{"compound": "Sn2Nb3Hf", "space_group": "Amm2", "method": "SCAN+rVV10", "density of states N(E) averaged over approximately E_F ± 0.2 eV [states/eV per atom]": 0.647}